DFT results

| compound | space group | case | functional | result | measured |
|---|---|---|---|---|---|
| D023-ZrGa₃ (1 0 0) surface | - | 10.0 Å thick film | PET-MAD-S 1.6 (machine-learned potential) | surface energy 1.4 J/m2 | - |
| δ-WN (112̄0) surface | P6̄m2, no. 187 | 7.2 Å thick film | PBE | work function 4.5 eV | WN (phase not stated): work function = 5 eV (capacitor top electrode material) |
| ReTe2 | Pa-3 | (110) surface, 6.9 Å film | PBE | work function 4.4 eV | - |
| In₅Al₃P₂Sb₆ | Pm, no. 6 | - | PBEsol | calculated band gap 0.0 eV | - |
| Ni₃PtGeSi₃ | Pm, no. 6 | - | SevenNet-0 (machine-learned potential) | volume 13 Å³/atom | - |
| RbKSn₂O₃ | R3̄m, no. 166 | - | PBE+D3(BJ) | elastic constant C33 56.61 GPa; elastic constant C44 9.22 GPa; highest zone-centre vibration of the computed cell 642.7 cm⁻¹; Poisson's ratio (Hill average) 0.239; longitudinal speed of sound in a polycrystal 3.590 km/s; transverse speed of sound in a polycrystal 2.102 km/s | - |
| GaAl₂AsSb₂ (1 0 0) surface | Imm2, no. 44 | 8.5 Å thick film | PBEsol | mean distance to the nearest neighbour 2.519 Å; distance between the film's outermost nuclei 7.065 Å; shortest distance between two atoms 2.433 Å | - |
| Ni₂InSb (1 0 0) surface | Pmn2₁, no. 31 | 5.8 Å thick film | PBEsol | mean distance to the nearest neighbour 2.529 Å; distance between the film's outermost nuclei 4.256 Å; shortest distance between two atoms 2.479 Å | - |
| Cs₂PtC₂ (112̄0) surface | P3̄m1, no. 164 | 11.5 Å thick film | PBE | electron affinity 1.2 eV | - |
| Hf₃Nb₂Ga₃ | P6₃/mcm, no. 193 | - | PBE | density of states within about 0.4 eV of the Fermi level 0.537 states/eV per atom | - |
| ZrSnO₄ | I4₁/amd, no. 141 | - | PBE | volume 14 Å³/atom | - |
| Zr₂Al (1 0 1) surface | I4/mcm, no. 140 | 4.2 Å thick film | LDA | density of states within about 0.2 eV of the Fermi level 1.496 states/eV per atom | - |